Calculated properties

Compound & Symmetry & Functional & Remark & Energy of mixing from MgCN2 and ZnCN2 in the R-3m structure [meV/atom] \\
\hline
MgZn$_2$C$_3$N$_6$ & C2/m & LDA & doubtful: it includes the strain energy of another functional's geometry & 2.291 \\